compound; space group; functional; result
AlSc2Zr; I-4m2, tetragonal; r2SCAN; "interband ε2 (3 eV) 12; interband ε2 (5 eV) 5.7"
Al2AuBaSi; I4mm, tetragonal; r2SCAN; energy of formation -0.6 eV per atom